With r2SCAN, we obtain for Y2InSn2 (P4/mbm, #127) an ε″ (interband, 3 eV) of 15 and an ε″ (interband, 5 eV) of 6.5. With r2SCAN+U, we obtain for RbK2PuBr6 (P21/c) a μ_0M of 0.15 T. Calculations on Fe5Ir3 (Cmmm, #65) with r2SCAN yield a worst-axis resistivity scaling figure of merit ρ_0 × λ of 18.2 ×10⁻¹⁶ Ω m² and a transport spin polarisation of 74 %. Calculations on SrPd4Sn2 (I4/mcm, #140) with r2SCAN yield an intensity reflection coefficient at 450 nm of 34 %, an intensity reflection coefficient at 550 nm of 49 %, an intensity reflection coefficient at 633 nm of 57 % and an intensity reflection coefficient at 650 nm of 58 %. Calculations on Sr2YAsO6 (R-3, #148) with r2SCAN yield a calculated smallest direct gap of 4.57 eV. With r2SCAN, we obtain for Mg2Pd4Ga3 (C2/m, #12) a shear elastic modulus of 34.8 GPa, a modulus of elasticity in tension of 94.0 GPa, a lateral contraction ratio ν of 0.35, a mass density of 8.09 g/cm³, a bulk modulus of elasticity of 100 GPa and an A^U of 1.6. Calculations on ordered Mn2In2Se2.5S2.5 (Cm, #8) with r2SCAN+rVV10 yield a Pugh ratio (K/G) of 2.30, a compressional wave velocity of 3.61 km/s, a shear-wave speed c_s of 1.89 km/s, a mean acoustic wave velocity of 2.12 km/s, a Θ_D of 220 K and a theoretical minimum κ_L of 0.50 W/(m·K). With r2SCAN+rVV10, we obtain for Ba2ScP2 (Ibam) an ε″ (interband, 0.5 eV) of 11, an ε″ (interband, 0.75 eV) of 11, an ε″ (interband, 1 eV) of 6.5, an ε″ (interband, 1.25 eV) of 3.9, an ε″ (interband, 1.5 eV) of 2.9 and an ε″ (interband, 2 eV) of 2.5.